DFT results

| crystal | space group | system | functional | remark | result |
|---|---|---|---|---|---|
| low quartz (SiO<sub>2</sub>) | - | V<sub>O</sub>-Mg<sub>Si</sub> complex, charge -1, spin 1/2, about C1 symmetry, nucleus: O with 2 Si at 1.62 Å, 1.62 Å from the atom with the most spin | DD-PBE0 on HSE06 geometries | - | ¹⁷O hyperfine coupling (A<sub>xx</sub> + A<sub>yy</sub> + A<sub>zz</sub>)/3 -81.5 MHz; ¹⁷O anisotropic HFCC A<sub>aniso</sub> (A∥ = A<sub>iso</sub> + 2A_aniso) -6.60 MHz; C<sub>Q</sub>(¹⁷O) -5.70 MHz; spin density integrated over the atom's Voronoi cell 0.048 electrons |
| alpha-Al<sub>2</sub>O<sub>3</sub> | R-3c | point defect C<sub>i</sub>, charge +3, spin 1/2, about C1 symmetry, nucleus: O with 1 C at 1.38 Å and 3 Al at 1.98 to 2.17 Å, 1.38 Å from the atom with the most spin | r2SCAN on HSE06 geometries | a lower, rearranged state exists; in a test radical the isotropic part was over 25% off the all-electron value | ¹⁷O hyperfine coupling (A<sub>xx</sub> + A<sub>yy</sub> + A<sub>zz</sub>)/3 -27.0 MHz; ¹⁷O anisotropic HFCC A<sub>aniso</sub> (A∥ = A<sub>iso</sub> + 2A_aniso) -12.4 MHz |
| monoclinic HfO2 | P21/c | C on O's site, charge +3, spin 1/2, on the O site with 3 Hf at a mean 2.08 Å, about C1 symmetry, nucleus: O with 1 C at 1.40 Å and 3 Hf at 2.19 to 2.60 Å, 1.4 Å from the atom with the most spin | DD-PBE0 on HSE06 geometries | - | ¹⁷O hyperfine coupling (A<sub>xx</sub> + A<sub>yy</sub> + A<sub>zz</sub>)/3 -9.91 MHz; ¹⁷O anisotropic HFCC A<sub>aniso</sub> (A∥ = A<sub>iso</sub> + 2A_aniso) -15.6 MHz; C<sub>Q</sub>(¹⁷O) -7.93 MHz; spin density integrated over the atom's Voronoi cell 0.096 electrons |
| β-Ga<sub>2</sub>O<sub>3</sub> | - | point defect N<sub>i</sub>, charge +1, spin 1, about Cs symmetry, nucleus: O with 3 Ga at 1.84 to 1.94 Å, 3.4 Å from the atom with the most spin, mean of 2 alike | PBEsol on HSE06 geometries | - | ¹⁷O hyperfine coupling (A<sub>xx</sub> + A<sub>yy</sub> + A<sub>zz</sub>)/3 -4.61 MHz; ¹⁷O anisotropic HFCC A<sub>aniso</sub> (A∥ = A<sub>iso</sub> + 2A_aniso) -2.01 MHz; C<sub>Q</sub>(¹⁷O) 5.57 MHz; spin density integrated over the atom's Voronoi cell 0.024 electrons |
| m-ZrO<sub>2</sub> | - | point defect N<sub>i</sub>, charge 0, spin 1/2, about C1 symmetry, nucleus: O with 3 Zr at 2.05 to 2.17 Å, 2.52 Å from the atom with the most spin | r2SCAN on HSE06 geometries | this charge is never the stable one; in a test radical the isotropic part was over 25% off the all-electron value | ¹⁷O hyperfine coupling (A<sub>xx</sub> + A<sub>yy</sub> + A<sub>zz</sub>)/3 -16.4 MHz; ¹⁷O anisotropic HFCC A<sub>aniso</sub> (A∥ = A<sub>iso</sub> + 2A_aniso) -8.96 MHz |
| rutile TiO<sub>2</sub> | P4<sub>2</sub>/mnm | H<sub>i</sub>-H<sub>i</sub> complex, charge 0, spin 1, about C1 symmetry, nucleus: O with 3 Ti at 1.88 to 2.03 Å, 2.03 Å from the atom with the most spin | r2SCAN on HSE06 geometries | in a test radical the isotropic part was over 25% off the all-electron value | ¹⁷O hyperfine coupling (A<sub>xx</sub> + A<sub>yy</sub> + A<sub>zz</sub>)/3 2.09 MHz; ¹⁷O anisotropic HFCC A<sub>aniso</sub> (A∥ = A<sub>iso</sub> + 2A_aniso) -0.99 MHz |
| HfSiO4 | I41/amd | N on O's site, charge +3, spin 1, about C1 symmetry, nucleus: O with 1 N at 1.29 Å, 1 Si at 1.77 Å and 1 Hf at 2.68 Å, 1.29 Å from the atom with the most spin | DFT-HSE06 | this charge is never the stable one; a lower, rearranged state exists | ¹⁷O hyperfine coupling (A<sub>xx</sub> + A<sub>yy</sub> + A<sub>zz</sub>)/3 -17.6 MHz; ¹⁷O anisotropic HFCC A<sub>aniso</sub> (A∥ = A<sub>iso</sub> + 2A_aniso) 13.7 MHz; C<sub>Q</sub>(¹⁷O) -9.84 MHz; electric field gradient asymmetry parameter 0.47; spin density integrated over the atom's Voronoi cell 0.299 electrons; integrated s spin density inside the atomic PAW sphere 0.005 electrons |
| indium gallium zinc oxide (InGaZnO<sub>4</sub>) | P2/m | point defect F<sub>i</sub>, Ga and Zn ordered in rows, charge +2, spin 3/2, about Cs symmetry, nucleus: O with 2 Ga at 1.82 to 2.10 Å and 2 Zn at 2.14 to 2.17 Å, 2.32 Å from the atom with the most spin | DD-PBE0 on HSE06 geometries | - | ¹⁷O hyperfine coupling (A<sub>xx</sub> + A<sub>yy</sub> + A<sub>zz</sub>)/3 -11.5 MHz; ¹⁷O anisotropic HFCC A<sub>aniso</sub> (A∥ = A<sub>iso</sub> + 2A_aniso) -17.8 MHz; C<sub>Q</sub>(¹⁷O) -4.30 MHz; spin density integrated over the atom's Voronoi cell 0.322 electrons |
| sinoite (Si<sub>2</sub>N<sub>2</sub>O) | - | point defect B<sub>Si</sub>, charge 0, spin 1/2, about C1 symmetry, nucleus: O with 2 Si at 1.62 to 1.64 Å, 2.77 Å from the atom with the most spin | DD-PBE0 on HSE06 geometries | - | ¹⁷O hyperfine coupling (A<sub>xx</sub> + A<sub>yy</sub> + A<sub>zz</sub>)/3 -4.19 MHz; ¹⁷O anisotropic HFCC A<sub>aniso</sub> (A∥ = A<sub>iso</sub> + 2A_aniso) -3.95 MHz; C<sub>Q</sub>(¹⁷O) -5.61 MHz; spin density integrated over the atom's Voronoi cell 0.020 electrons |
| hafnium zirconium oxide (HfZrO<sub>4</sub>) | Pc | point defect N<sub>i</sub>, polar orthorhombic phase, Hf and Zr in alternate (001) planes, charge -2, spin 1/2, about C1 symmetry, nucleus: O with 1 Zr at 2.05 Å and 2 Hf at 2.06 to 2.19 Å, 2.44 Å from the atom with the most spin | PBEsol on HSE06 geometries | this charge is never the stable one | ¹⁷O hyperfine coupling (A<sub>xx</sub> + A<sub>yy</sub> + A<sub>zz</sub>)/3 -16.2 MHz; ¹⁷O anisotropic HFCC A<sub>aniso</sub> (A∥ = A<sub>iso</sub> + 2A_aniso) -7.86 MHz; C<sub>Q</sub>(¹⁷O) 1.05 MHz; spin density integrated over the atom's Voronoi cell 0.050 electrons |
| wurtzite ZnO | - | V<sub>Zn</sub>-N<sub>O</sub> complex, charge +1, spin 1, about C1 symmetry, nucleus: O with 1 N at 1.24 Å, part of the defect, 1.24 Å from the atom with the most spin | DD-PBE0 on HSE06 geometries | - | ¹⁷O hyperfine coupling (A<sub>xx</sub> + A<sub>yy</sub> + A<sub>zz</sub>)/3 -34.5 MHz; ¹⁷O anisotropic HFCC A<sub>aniso</sub> (A∥ = A<sub>iso</sub> + 2A_aniso) 39.6 MHz; C<sub>Q</sub>(¹⁷O) -5.79 MHz; spin density integrated over the atom's Voronoi cell 0.856 electrons |
| 4H-SiC | P6<sub>3</sub>mc | O<sub>C</sub>-As<sub>Si</sub> complex, 4H polytype, charge +2, spin 1/2, on the hexagonal site of C and the quasi-cubic site of Si, about Cs symmetry, nucleus: O with 3 Si at 1.84 to 1.85 Å, part of the defect, 2.56 Å from the atom with the most spin | DD-PBE0 on HSE06 geometries | - | ¹⁷O hyperfine coupling (A<sub>xx</sub> + A<sub>yy</sub> + A<sub>zz</sub>)/3 -107 MHz; ¹⁷O anisotropic HFCC A<sub>aniso</sub> (A∥ = A<sub>iso</sub> + 2A_aniso) -13.9 MHz; C<sub>Q</sub>(¹⁷O) 5.93 MHz; spin density integrated over the atom's Voronoi cell 0.109 electrons |
| cubic Y<sub>2</sub>O<sub>3</sub> | - | point defect N<sub>O</sub>, charge +2, spin 1/2, about C1 symmetry, nucleus: O with 4 Y at 2.19 to 2.35 Å, 4.61 Å from the atom with the most spin | PBEsol on HSE06 geometries | - | ¹⁷O hyperfine coupling (A<sub>xx</sub> + A<sub>yy</sub> + A<sub>zz</sub>)/3 -2.34 MHz; ¹⁷O anisotropic HFCC A<sub>aniso</sub> (A∥ = A<sub>iso</sub> + 2A_aniso) -1.89 MHz; C<sub>Q</sub>(¹⁷O) -0.86 MHz; spin density integrated over the atom's Voronoi cell 0.012 electrons |
| α-quartz GeO<sub>2</sub> | P3<sub>1</sub>21 | V<sub>O</sub>-V<sub>O</sub> complex, charge +1, spin 1/2, about C1 symmetry, nucleus: O with 2 Ge at 1.73 to 1.78 Å, 1.78 Å from the atom with the most spin, the higher in isotropic coupling's size of 2 such | DD-PBE0 on HSE06 geometries | this charge is never the stable one | ¹⁷O hyperfine coupling (A<sub>xx</sub> + A<sub>yy</sub> + A<sub>zz</sub>)/3 -71.8 MHz; ¹⁷O anisotropic HFCC A<sub>aniso</sub> (A∥ = A<sub>iso</sub> + 2A_aniso) -8.37 MHz; C<sub>Q</sub>(¹⁷O) -7.60 MHz; spin density integrated over the atom's Voronoi cell 0.051 electrons |